Compound, Method, Remark, E_a relative to separately adsorbed reactants [eV]
surface reaction CCHCH2CC(ads) + O(ads) → CCHCHCC(ads) + OH(ads) on Ru(0001), RPBE//rev-vdW-DF2, -, 1.64
the reaction Zn(C2H5)2F* + MoF4* → Mo(C2H5)F4* + Zn(C2H5)F* on Mo(110), r2SCAN+rVV10//rev-vdW-DF2, "the same calculation in rev-vdW-DF2 missed its lab check; a bond is so stretched that an adsorbate may be little more than its pieces; the barrier may be far too high, as the path may not begin at the reactant's lowest pose; only an estimate, as no saddle converged", 1.15